compound  symmetry  case  functional  result
CuCd intermetallic  Pm-3m  at the lattice parameters of CuZn  GGA-PBEsol  density of states within about 0.2 eV of the Fermi energy 0.216 states/eV per atom; average electron speed at the Fermi level 14.92 10⁵ m/s
gallium aluminum nitride Ga₃AlN₄  Pm  under biaxial strain of -2% in the (001) plane  revTPSS  electron effective mass 0.19 mₑ